| formula | system | method | remark | result |
|---|---|---|---|---|
| gas-phase dissociative ionization e⁻ + AlCl2(OEt) → AlCl(OEt)⁺ + Cl + 2 e⁻ | - | CCSD(T)//ωB97X-D3(BJ) | not checked against measurements | thermodynamic energy threshold E_thr at 0 K 12.26 eV |
| gaseous MnMe | name: methylmanganese | ωB97M-V//ωB97X-D3(BJ) | not checked against measurements | first VDE of the corresponding monoanion 0.97 eV |
| bare, unpassivated (110) RuAl | surface Ru atom (bonded to 6 Al and 4 Ru, and to Si of the adsorbate; level with the adsorbate-free surface's top heavy atom) beside reacted SiCl4 (split into Cl2Si (on Ru) and 2 × Cl (on Al and Ru)), coverage 1.00 per nm² | r2SCAN on r2SCAN+rVV10 geometries | other products may be lower | Bader charge on Ru in the ground state -2.31 e; Bader charge on core-ionised Ru, counting the hole's positive charge -2.16 e |
| gas-phase reaction Ru(chd)(CO)2 + C6H5OH → RuH(OC6H5)(chd)(CO)2 | second reactant: a molecular model of a phenolic hydroxyl; surface modeled: an oxidised carbon mask, or a resist; chd: 1,3-cyclohexadiene | transition-state theory with Eckart tunneling on PW6B95-D3(BJ)//ωB97X-D3(BJ) | not checked against measurements | common logarithm of the high-pressure limiting rate coefficient in cm³ molecule⁻¹ s⁻¹ at 100 °C -27.8; common logarithm of the high-pressure limiting rate coefficient in cm³ molecule⁻¹ s⁻¹ at 200 °C -25.5; common logarithm of the high-pressure limiting rate coefficient in cm³ molecule⁻¹ s⁻¹ at 300 °C -23.9; common logarithm of the high-pressure limiting rate coefficient in cm³ molecule⁻¹ s⁻¹ at 400 °C -22.7 |